Computed values

α-cristobalite SiO2(101) with 4.9 single silanols per nm², O atom (in GeH3O3; bonded to 2 O) of the adsorbed product of the step O-GeH3* + O3 → O-GeH2(OOOH)* (earlier: Ge2H6 binds at O-H and loses GeH3 as GeH4; GeH3 = germyl), coverage 0.61 per nm² by r²SCAN+rVV10 (remark: the product may have lower forms) → shortest O–O bond length 1.43 Å, O-O bond length (max) 1.45 Å, vertical distance above the highest heavy atom of the adsorbate-free surface 2.5 Å